First-principles data

1. H-passivated Si(100)-2×1 surface made up of H–Si–Si–H dimers, band of the antisymmetric Mo-Cl stretch of Cl bonded to Mo (the lower in wavenumber of 2 such; one mode per cell) at the reacting site after the step Si-H* + MoCl5 → Si-MoCl4* + HCl, 1.2 nm² surface cell: rev-vdW-DF2 (remark: the product may have lower forms) harmonic wavenumber 346 cm-1
2. α-cristobalite SiO2(101) slab bearing 4.9 single silanols (≡Si-OH) per square nanometer of surface, loss peak (mostly the O-H stretch of weakly hydrogen-bonded OH bonded to Si; the higher in wavenumber of 2 such) in the infrared difference spectrum (after less before, reacting groups only, field normal to the surface, 20 cm-1 line width) of the step O-MoCl4* + H2O → O-MoCl3(OH)* + HCl (earlier: MoCl5 binds at O-H and loses Cl as HCl), 1.6 nm² surface cell: r2SCAN+rVV10 (remark: such values missed their lab check in r2SCAN+rVV10; the product may have lower forms) harmonic wavenumber 3696 cm-1